Computed values

crystal	space group	functional	density of states within about 0.4 eV of the Fermi level [states/eV per atom]
IrCuAl2 intermetallic	Cmme, orthorhombic	optB88-vdW	0.085